Computed values

AlN (aluminum nitride), arsenic on the aluminum site, charge -1, spin 1/2, about Cs symmetry, nucleus: Al with 4 N at 1.82 to 1.91 Å, 3.43 Å from the atom with the most spin by DD-PBE0 on HSE06 geometries (remark: this charge is never the stable one) -> ²⁷Al nuclear quadrupole coupling constant (NQCC) -4.54 MHz, ∫(ρ↑ − ρ↓) dV over the atom's Voronoi cell 0.008 electrons
θ-Al2O3, vacant oxygen site, charge +1, spin 1/2, on the O site with 3 Al at a mean 1.83 Å, about Cs symmetry, nucleus: Al with 3 O at 1.74 to 1.77 Å, with the most spin by DD-PBE0 on HSE06 geometries (remark: this charge is never the stable one) -> ²⁷Al nuclear quadrupole coupling constant (NQCC) 10.7 MHz, ∫(ρ↑ − ρ↓) dV over the atom's Voronoi cell 0.427 electrons